Simulation summary

triclinic RbH2PO4 (P1) / rev-vdW-DF2 / density ρ 2.66 g/cc / E_hull (compound itself excluded from the hull) 39 meV per atom [observed: RbH2PO4 (tetragonal, I-42d): density = 2.866 g/cm³ (293 K)]
trigonal Eu2H3Cl (P-3m1) / r2SCAN / volume 16 Å^3/atom